First-principles data

When Mo growth on Mo(110) by thermal ALD, half-cycle A: Mo(CH₂CHCH₂)₄, half-cycle B: O₂ (doses: 10 Pa for 2 s then 100 Pa for 10 s, with 5 s purges) is calculated with a mean-field microkinetic model on rev-vdW-DF2 (worse than guessing on published processes) (remark: this model missed its lab check; the precursor already loosens a ligand as it lands; the model has no sink for the precursor's carbon, so any that stays limits growth; saturation is unsure, as dense layers rebuild the surface; self-limited growth), the net Mo growth per cycle (400 °C) is 1.2 atoms/nm².
We ran a mean-field microkinetic model on RPBE//rev-vdW-DF2 (worse than guessing on published processes) on thermal ALD of Mo3Si on Si-terminated Mo3Si(110) from MoBr4, then SiH2Cl2 (doses: 10 Pa for 2 s then 100 Pa for 10 s, with 5 s purges) (remark: this model missed its lab check; growth from the precursor alone may be false; some by-products' volatility is assumed; self-limited growth, off the film's composition; the amount may depend on the film's assumed reach) and found that its net Mo growth per cycle (200 °C) is 6.2 atoms/nm², its net Si growth per cycle (200 °C) is 12 atoms/nm², its net Mo growth per cycle (300 °C) is 7.2 atoms/nm², its net Si growth per cycle (300 °C) is 14 atoms/nm², its net Mo growth per cycle (400 °C) is 6.0 atoms/nm² and its net Si growth per cycle (400 °C) is 12 atoms/nm².